compound, space group, system, method, remark, result
In2AlP2As, I-4m2, in the In2GaP2As lattice, MACE-MPA-0 (machine-learned potential), -, VRH shear modulus G 30.45 GPa; polycrystalline Young's modulus (Hill) 79.56 GPa; C11 119.3 GPa; C12 30.01 GPa; C13 54.98 GPa; C33 98.33 GPa
CdSnO3, C2/m, -2.4% (001) biaxial strain, PBEsol, -, strain energy 6.195 meV atom⁻¹; mean biaxial stress (tension positive) -2.601 GPa
SnGe2C, R3m, -, MACE-MPA-0 (machine-learned potential), without LO-TO splitting, maximum zone-center phonon frequency (no LO-TO splitting) 536 cm^-1
ordered Mg0.5Zn0.5SnO3, R3, -, PBEsol, -, harmonic average of the effective mass of holes over crystal directions 2.003 m_0; VRH shear modulus G 64.34 GPa; polycrystalline Young's modulus (Hill) 169.8 GPa; C11 290.3 GPa; C12 136.3 GPa
MgScGaSnN4, Pm, -, PBEsol, -, harmonic average of the effective mass of holes over crystal directions 0.687 m_0; VRH shear modulus G 56.97 GPa; polycrystalline Young's modulus (Hill) 150.7 GPa
ordered Ta0.5Nb0.5Al5, P312, +1.5% (0001) biaxial strain, PBE, -, unit cell dimension a 5.086 angstrom; unit-cell parameter c 8.922 angstrom; D_calc 4.517 g cm⁻³; nearest-neighbor distance averaged over all atoms 2.795 angstrom; shortest Al–neighbor distance in the first coordination shell 2.788 angstrom; maximum first-shell bond length around aluminum 3.009 angstrom
ordered Cd0.5Mg0.25Zn0.25Te, Aem2, -, PBEsol, doubtful: it includes the strain energy of another functional's geometry, enthalpy of formation -0.47 eV atom⁻¹
PbMgS2, R-3m, -, PET-MAD-S 1.6 (machine-learned potential), -, enthalpy of formation -1.16 eV atom⁻¹